[DFT-r2SCAN] Hf2CoCuGe2 (space group P3m1): volume = 15.7 Å³/atom
[r2SCAN+rVV10] Y4PdTe2Se (space group P2/m): nearest neighbours (Y–Pd) = 2.80 Å, nearest neighbours (Y–Se) = 2.89 Å, nearest neighbours (Y–Te) = 3.07 Å
[r2SCAN + SOC] PtO2 (space group P63mc): valence spin splitting = 34 meV, conduction spin splitting = 3 meV
[DFT-r2SCAN] HfTiP2 (space group P6_3mc): permittivity at 633 nm (ε1) = -2.4, permittivity at 633 nm (ε2) = 18
[DFT-r2SCAN] Sc2FePd (space group P4/mmm): interband ε2 (3 eV) = 10, interband ε2 (5 eV) = 9.2
[r2SCAN+U] Y4Ni3MnO12 (space group P-1): electron mass (at 19° from b) = 0.38 m_e, electron mass (at 27° from the normal to the bc plane) = 3.2 m_e, electron mass (at 19° from c) = 8.4 m_e
[DFT-r2SCAN] ThNi2Sn2 (space group P4/nmm): electrons per atom (filled shells, Th 6d) = 2.9, band centre from the Fermi level (filled shells, Th 6d) = -2.58 eV, electrons per atom (filled shells, Th 5f) = 0.5, band centre from the Fermi level (filled shells, Th 5f) = -1.62 eV, electrons per atom (filled shells, Ni 3d) = 8.9, band centre from the Fermi level (filled shells, Ni 3d) = -1.94 eV
[DFT-r2SCAN] Pd3Cu3Al2 (space group Pmmm): formation energy = -0.50 eV/atom